DFT results

Within DFT (PBE), CdPtAs2 (R3m) is found to have a density of states within about 0.2 eV of the Fermi energy of 0.536 states/eV per atom and a mean Fermi velocity ⟨vF⟩ of 5.889 10⁵ m/s. Within Stillinger-Weber (force field), Hg4S3Se (#156) (in the Cd4S3Se lattice) is found to have an incompressibility of 66 GPa. Within DFT (PBEsol), an ultrathin sheet of ZrSeTe (+1.5% in-plane biaxial strain) is found to have a density of states within about 0.2 eV of the Fermi energy of 0.215 states/eV per atom, an E(ε) − E(0) of 2.384 meV atom⁻¹ and a mean in-plane stress (σxx + σyy)/2 (negative in compression) of 0.872 N/m. K2TaNbO6 (#6) was studied in DFT (PBEsol), where its conduction-band effective mass equals 0.46 m₀. LaRu3Si2 (P6/mmm) was studied in PET-OMat-S (machine-learned potential) (remark: doubtful: it relaxed to a cell whose proportions differ from the given one's by over 8%), where its formation energy from the elements equals -0.6 eV per atom. AlGaN2 (P3m1) was studied in DFT (PBE), where its ε(0) equals 10. Within GFN1-xTB (tight binding), W2MoReS8 (#187) (+2% (0001) biaxial strain) is found to have a density of states within about 0.4 eV of the Fermi energy of 0.218 states/eV per atom. Within PBEsol0, zinc-blende GaAs (F-43m) (+1% uniaxial strain along [110]) (remark: doubtful: the step to a band edge, which was taken from another method's bands, may not hold here) is found to have a calculated VBM–CBM gap of 1.4 eV. Experimentally, unstrained GaAs (cubic, F-43m) has a band gap of 1.4 eV (298 K). Within DFT (PBE), an ultrathin sheet of niobium(IV) sulfide is found to have a DOS at the Fermi level of 0.947 states/eV per atom. Within LDA+SOC, CuIn (#166) is found to have a density of states within about 0.2 eV of the Fermi energy of 0.357 states/eV per atom. BaCd2S3 (#65) (at 1 GPa) was studied in DFT-LDA, where its density of states within about 0.2 eV of the Fermi energy equals 0.141 states/eV per atom. Within DFT (r2SCAN), lead(II) metasilicate (#221) is found to have a Poisson's ratio νH in the Hill approximation of 0.252, an isotropic aggregate VP of 6.746 km/s, a speed of sound (shear waves, polycrystal) of 3.887 km/s and a ΘD (elastic) of 594.4 K. zinc blende stannous sulfide was studied in PET-MAD-S 1.6 (machine-learned potential), where its ΔE relative to Pnma equals 384.9 meV atom⁻¹. MnCoPdNi (#25) (+4.5% (001) biaxial strain) was studied in DFT (PBEsol), where its density of states within about 0.2 eV of the Fermi energy equals 0.862 states/eV per atom, its mean Fermi velocity ⟨vF⟩ equals 2.813 10⁵ m/s, its near-EF spin polarization equals -52.44 %, its maximum local spin moment equals 3.467 μ_B, its E(ε) − E(0) equals 51.05 meV atom⁻¹ and its avg. in-plane stress (+ = tension) equals 14.01 GPa. Within DFT (PBE), wurtzite gallium mononitride (#186) (at 2.5 GPa) is found to have a unit-cell edge length a of 3.204 Å, a unit-cell edge length c of 5.219 Å, a crystal density of 5.994 g/cm3, an average nearest-neighbour interatomic distance of 1.958 Å, a shortest center-to-vertex distance in the N coordination polyhedron of 1.958 Å and a d_max from N to its first coordination shell of 1.966 Å. Experiment gives GaN (wurtzite, P63mc) at ambient pressure a = 3.19, c = 5.189 Å (298 K) and a density of 6.15 g/cm³ (300 K). ScInAl2N4 (#6) (+1% (100) biaxial strain) was studied in DFT (PBEsol), where its d_max from Sc to its first coordination shell equals 2.150 Å and its εzz (z normal to the (100) plane) equals -1.165 %.